formula & space group & theory & remark & result \\
\hline
rhombohedral Zn2CdBeSe4 & R3m, no. 160 & DFT (PBEsol) & - & volume 22.3 Å³/atom \\
As3PTe6 & Pm & PET-OMat-S+D3(BJ) (machine-learned potential) & - & E_f 0.01 eV per atom \\
tetragonal Zn2NiAg & P4/mmm, no. 123 & r2SCAN+rVV10 & - & calculated energy gap 0.00 eV \\
Li2Al2SSe3 & C2 & r2SCAN50 & - & calculated smallest direct gap 6.394 eV \\
BeTe & P42/mnm & hybrid DFT (HSE06) & doubtful: it includes the strain energy of another functional's geometry & E_f -0.43 eV per atom \\
CoRh2Ni & I-4m2 & DFT (PBEsol) & - & single-crystal elastic constant C12 192.5 GPa; single-crystal elastic constant C13 182.1 GPa; single-crystal elastic constant C33 381.2 GPa; single-crystal elastic constant C44 159.2 GPa; largest local magnetic moment (spin contribution) 1.430 Bohr magnetons; ν (Hill average) 0.281 \\
monoclinic Cu3AgPt & Cm, no. 8 & DFT (PBEsol) & - & density of states N(E) averaged over approximately EF ± 0.4 eV 0.345 states/eV per atom \\
tetragonal Pt2LuSi2 & I4/mmm, no. 139 & DFT (PBEsol) & - & wavenumber of the lowest-lying optical phonon at the Brillouin zone centre (negative if imaginary) 49.33 cm^-1 \\